{"compound": "ordered WS₁.₅Se₀.₅", "space_group": "No. 26", "method": "PBE+D3(BJ)", "crystal density [g/cc]": 8.339, "mean nearest-neighbour distance [Å]": 2.427, "a-axis length [Å]": 3.183, "lattice parameter b [Å]": 5.508, "lattice parameter c [Å]": 12.33}
{"compound": "Ag2 P1", "space_group": "No. 191", "method": "GGA-PBE", "crystal density [g/cc]": 7.653, "mean nearest-neighbour distance [Å]": 2.742, "a-axis length [Å]": 4.734, "lattice parameter c [Å]": 2.758, "⟨d⟩ from the P site to its 14 NNs [Å]": 3.018}